isolated Br⁰–Te⁰ atom pair, lowest state found, head-on (180° c.m. scattering), c.m. energies by scalar-relativistic CCSD(T) (remark: not checked against measurements) => distance of closest approach (at 1 eV) 1.981 Å, distance of closest approach (at 3 eV) 1.894 Å, distance of closest approach (at 10 eV) 1.719 Å, distance of closest approach (at 30 eV) 1.492 Å, distance of closest approach (at 100 eV) 1.195 Å, distance of closest approach (at 300 eV) 0.930 Å
C-for-O substitution in a monoclinic HfO<sub>2</sub>(010) stack with TiN(001) electrodes on both sides, 2.2 Å from the outermost electrode layer at interface 1, site with 3 Hf + 1 Ti nearest neighbours, areal density 9.4×10¹³ cm⁻² by hybrid DFT (HSE06) (remark: one site in one model; includes another atom's leaving its site; includes a wider rearrangement of the stack; only its sign was checked against measurements) => shift of the electron barrier (positive if the effective work function rises) 0.14 eV
a-In–Ga–Zn–O with cation ratio In:Ga:Zn = 1:1:4, O atom (bonded to 1 In and 3 Zn; 3.30 Å from the defect) at interstitial H (charge +1; as a hydroxyl; nearest metals Zn at 2.4 Å, Ga at 2.5 Å, Zn at 2.7 Å, Zn at 2.7 Å and Zn at 2.7 Å) by DFT (r2SCAN) (remark: such values missed their lab check; a learned potential made the glass; includes a lasting rearrangement of the glass) => quadrupole coupling C_Q of ¹⁷O 2.92 MHz, field-gradient asymmetry η 0.27
gaseous SiH(OEt)⁺, doublet, cation of: ethoxohydridosilicon by ωB97X-D3(BJ) => Si-H distance (center to ligand) 1.502 Å, Si-O distance 1.556 Å, H-Si-O angle 112 degrees